Computed values

Compound  Space group  Case  Theory  Remark  Result
NiOsPt6  P4/mmm  -  LDA  -  density of states within about 0.2 eV of the Fermi energy 1.310 states/eV per atom; spin polarization around the Fermi energy -6.57 %; highest spin magnetic moment among all atomic sites 0.271 μ_B
Hg2Mn2STe3  Pmmm  -  PBEsol  -  density of states within about 0.2 eV of the Fermi energy 0.401 states/eV per atom; spin polarization around the Fermi energy 21.68 %; highest spin magnetic moment among all atomic sites 4.171 μ_B
A15 Cr3Rh  Pm-3n  +1.5% shear strain between [110] and [001]  r2SCAN  -  density of states within about 0.2 eV of the Fermi energy 1.487 states/eV per atom; E_strained − E_unstrained 0.688 meV/atom; σ_shear 1.191 GPa
Ag2NbTa3W2  Pmm2  at 6 GPa  MVS  -  density of states within about 0.2 eV of the Fermi energy 0.778 states/eV per atom
Ag7Pb3  C2/m  at 5 GPa  HSE06  -  density of states within about 0.2 eV of the Fermi energy 0.266 states/eV per atom
Ba3Al2In4  C2/m  at 6 GPa  r2SCAN  -  density of states within about 0.2 eV of the Fermi energy 0.443 states/eV per atom
Ge6TaV2  C222  -  MS0  -  density of states within about 0.2 eV of the Fermi energy 0.477 states/eV per atom
MoCo4Al5  P4/mmm  +2.4% biaxial strain in the (001) plane  HSE06  -  density of states within about 0.2 eV of the Fermi energy 0.310 states/eV per atom; mean in-plane stress (negative in compression) 9.029 GPa
LaMg2Pt  Cmcm  -  r²SCAN+SOC  -  density of states within about 0.2 eV of the Fermi energy 0.506 states/eV per atom
BrEu2P  R-3m  -  BEEF-vdW  doubtful: the average over energy may be far from the value at the Fermi level itself, and can even change the other way  density of states within about 0.2 eV of the Fermi energy 1.705 states/eV per atom
Au2SnSb  P4/mmm  +1.6% uniaxial strain along [110], other dimensions held  PBEsol+D3  -  density of states within about 0.2 eV of the Fermi energy 0.456 states/eV per atom; average v_F 11.13 10⁵ m/s
IrOSr6  P-31m  +1.6% uniaxial strain along [0001]  LDA+SOC  -  density of states within about 0.2 eV of the Fermi energy 0.664 states/eV per atom; E_strained − E_unstrained 1.818 meV/atom; uniaxial stress (tension positive) 0.988 GPa
In3MgRh4  Cmmm  -  PBEsol  -  density of states within about 0.2 eV of the Fermi energy 0.202 states/eV per atom
Mo2RhNi  P4/mmm  -  LDA  -  density of states within about 0.2 eV of the Fermi energy 0.877 states/eV per atom; average v_F 4.024 10⁵ m/s
MoS2Se2Sn  C2/m  on the lattice of HfSnS2Se2  LDA  -  density of states within about 0.2 eV of the Fermi energy 0.407 states/eV per atom
CrNiSb2  P6_3/mmc  -  BEEF-vdW  not the ground state  density of states within about 0.2 eV of the Fermi energy 0.664 states/eV per atom; spin polarization around the Fermi energy 6.48 %; highest spin magnetic moment among all atomic sites 3.469 μ_B